{"formula": "ordered Mo0.5W0.5O3", "sg": "P1, #1", "xc": "DFT-PBEsol", "remark": "doubtful", "hole effective mass (harmonic mean over directions) [m0]": 1.791}
{"formula": "Ag2CdSiSeTe3", "sg": "Cm", "xc": "TASK", "theoretical electronic band gap [eV]": 1.27}
{"formula": "MnCoSi2", "sg": "C2/m, #12", "xc": "DFT (LDA)", "N(E) within ~0.4 eV of E_F [states/eV per atom]": 0.387}
{"formula": "CoPd3Zr2Si4", "sg": "C222", "xc": "MS-B86bl", "theoretical electronic band gap [eV]": 0.00}
{"formula": "LaGe", "sg": "Pnma", "case": "Ga substituting for Ge, 12.5% Ga", "xc": "r2SCAN+SOC", "N(E) within ~0.4 eV of E_F [states/eV per atom]": 0.750}
{"formula": "CaCu2Al", "sg": "P6_3/mmc, #194", "xc": "DFT-PBEsol", "min. optical phonon freq. at Γ (imag. as negative) [cm-1]": 56.13}
{"formula": "TiMnSb", "sg": "Pnma, #62", "case": "(010) facet, 3.8 Å film", "xc": "DFT-r2SCAN", "remark": "doubtful", "N(E) within ~0.2 eV of E_F [states/eV per atom]": 0.366, "spin polarisation near the Fermi level [%]": -99.85, "largest single-site spin moment (m_max) [Bohr magnetons]": 3.977}
{"formula": "BaO2 (barium dioxide)", "sg": "Cmce, #64", "case": "neutral V_Ba center (site 1 of 2), 24-atom cell", "xc": "DFT-PBEsol", "total magnetization of the cell [Bohr magnetons]": 2, "largest single-site spin moment (m_max) [Bohr magnetons]": 0.194}
{"formula": "ordered Mg0.5Zn0.5S", "sg": "P-4m2, #115", "case": "Cl_S center, under +1.5% of biaxial strain in the (001) plane, 1 in 16", "xc": "DFT-HSE06", "theoretical E_gap (HOMO-LUMO) [eV]": 0.000}
{"formula": "Ca3AuSn3Ge2", "sg": "P31m, #157", "case": "neutral V_Ge center, 27-atom cell", "xc": "DFT-r2SCAN", "N(E) within ~0.4 eV of E_F [states/eV per atom]": 0.361}
{"formula": "Cu7Zn", "sg": "Fm-3m", "case": "neutral Zn vacancy, 32-atom cell, Cu-rich", "xc": "DFT-r2SCAN", "formation energy [eV]": 1.12}
{"formula": "Pb4Si4Ge3C5", "sg": "Imm2, #44", "xc": "DFT-r2SCAN", "remark": "doubtful: the cell and its end members may not have kept one structure", "ΔH_mix relative to PbSiGe2 (Amm2) and PbSiC2 (Amm2) [meV per atom]": 58.84}
{"formula": "cubic BaFeO3", "sg": "Pm-3m, #221", "case": "Co_Fe center, 1 in 7", "xc": "DFT-HSE06", "N(E) within ~0.4 eV of E_F [states/eV per atom]": 0.072, "spin polarisation near the Fermi level [%]": 96.87, "total magnetization of the cell [Bohr magnetons]": 25, "largest single-site spin moment (m_max) [Bohr magnetons]": 3.485}
{"formula": "K3CrO8", "sg": "I-42m, #121", "case": "neutral O_i center, 24-atom cell", "xc": "OFR2", "theoretical largest E_g near the Fermi energy [eV]": 1.945, "theoretical E_gap (HOMO-LUMO) [eV]": 1.945}
{"formula": "TiVO4", "sg": "Pnc2", "case": "neutral V vacancy, 24-atom cell, from the pure elements", "xc": "vdW-DF2", "remark": "doubtful: it includes the strain energy of another functional's geometry", "formation energy [eV]": 7.22}
{"formula": "CrB-type scandium monosilicide", "case": "(100) facet, 9.9 Å film", "xc": "DFT-HSE06", "N(E) within ~0.2 eV of E_F [states/eV per atom]": 0.561}
{"formula": "CaPbSn2Te4", "sg": "Imma", "xc": "DFT-r2SCAN", "cell volume per atom [A^3/atom]": 33.4}
{"formula": "NiAu", "sg": "P4/nmm, #129", "xc": "r2SCAN+rVV10", "net spin moment [μ_B/atom]": 0.33}
{"formula": "YPt3P", "sg": "I4mm", "case": "(100) surface, 7.9 Å film", "xc": "PET-OMAD-S (machine-learned potential)", "surface energy [J m⁻²]": 1.51}
{"formula": "InCrS3", "case": "Cl substituting for S (next to 1 Cr and 2 In) in a sheet, 1 in 12", "xc": "DFT-HSE06", "ionization potential (IP) [eV]": 6.11}
{"formula": "SrIr2As2", "sg": "I4/mmm", "case": "(100) surface, 8.1 Å film", "xc": "r2SCAN+SOC", "N(E) within ~0.2 eV of E_F [states/eV per atom]": 0.322}
{"formula": "Cu3Au-type Ni3In", "xc": "DFT-PBEsol", "N(E) within ~0.4 eV of E_F [states/eV per atom]": 1.135, "spin polarisation near the Fermi level [%]": -29.89, "largest single-site spin moment (m_max) [Bohr magnetons]": 0.255}
{"formula": "ordered K0.5Na0.5TaO3", "sg": "Amm2, #38", "case": "Ti_Ta center, 1 in 6", "xc": "r2SCAN+D3(BJ)-ATM", "remark": "doubtful: the moment doesn't fit the electron count, so bands are partly filled on this k-mesh", "total magnetization of the cell [Bohr magnetons]": 0.883, "largest single-site spin moment (m_max) [Bohr magnetons]": 0.106}
{"formula": "Pt2Cu3", "sg": "Pm, #6", "case": "neutral N_i center, 30-atom cell, Cu-rich", "xc": "SG4", "remark": "doubtful: it includes the strain energy of another functional's geometry", "formation energy [eV]": 2.21}